formula & symmetry & system & measured & method & result \\
\hline
La3 Nb1 Sb5 & P63/mcm & - & - & DFT-PBE & calculated band gap 0.00 eV \\
ZrPt & Cmcm & no spin & ZrPt (Cmcm): formation enthalpy -190 kJ/mol & DFT (r2SCAN) & energy of formation -1.21 eV/atom \\
Gd3CBr3 & I4132 & - & - & r2SCAN+rVV10 & energy of formation -1.51 eV/atom \\
Ca1 Cl4 Ge2 & P-3m1 & - & - & DFT (r2SCAN) & net moment 0.00 μB/atom \\
Ba1 C2 Ni1 & P4/nmm & - & - & DFT (r2SCAN) & density 4.35 g/cm³; cohesive energy 5.61 eV/atom \\
perovskite YTiO3 & Pnma & - & - & r2SCAN+rVV10 & density 5.38 g/cm³; energy above competing phases 10 meV/atom; cohesive energy 7.16 eV/atom \\
Fe2 Ga1 Ir1 O6 & R3 & - & - & DFT (r2SCAN) & calculated band gap 0.90 eV \\
B1 Co3 Ni1 U1 & P6/mmm & - & - & DFT (r2SCAN) & largest atomic moment 1.97 μB; magnetisation 0.05 T; size of the spin polarisation at Fermi level 45 % \\
Cu1 Fe2 Na1 S4 & Pc & - & - & DFT (r2SCAN) & net moment 0.00 μB/atom \\
Al1 In1 S3 & R3m & - & - & r2SCAN+rVV10 & density 3.62 g/cm³; energy above competing phases 28 meV/atom; cohesive energy 4.11 eV/atom \\
As1 Na3 S3 & P213 & - & density 2.47 g/cm³ & DFT (r2SCAN) & density 2.57 g/cm³; energy above competing phases -56 meV/atom; cohesive energy 3.16 eV/atom \\
SrS·2H2O & P4mm & - & - & r2SCAN+rVV10 & density 2.89 g/cm³; energy above competing phases 12 meV/atom; cohesive energy 3.92 eV/atom \\
As2 Pd2 Sr1 & I4/mmm & - & band gap 0 eV (ThCr2Si2 type, collapsed tetragonal, a metal, no gap) & DFT (r2SCAN) & calculated band gap 0.00 eV \\
Eu2(BO3)Br & P-3m1 & - & - & DFT-PBE & density 5.79 g/cm³; energy above competing phases -10 meV/atom; cohesive energy 5.62 eV/atom; states at Fermi level 0.04 per eV per atom \\
Eu1 I1 O4 W1 & C2/m & - & - & the learned potential PET-OMATPES, at its own relaxed structure and not DFT's & volume in a learned potential, at its own relaxed structure 20.11 Å³ per atom; formation energy in a learned potential, at its own relaxed structures -2.418 eV per atom; energy above rivals in a learned potential, at its own relaxed structures -3 meV per atom \\
Ba3 Ga1 H5 Si1 & R3m & - & - & DFT (r2SCAN) & density 4.12 g/cm³; energy above competing phases 33 meV/atom; cohesive energy 3.09 eV/atom \\